formula, symmetry, case, functional, remark, mobility μ_p of holes in the photodiode material [cm²/(V s)]
KSb2Se4, P-1, "wavelength: 780, thickness: 2500, diameter: 30, bias: 5, gap: HSE06, bands: semilocal, hole mobility: 5, permittivity: 16", a device simulation on DFT inputs, with an input set by hand, 5.0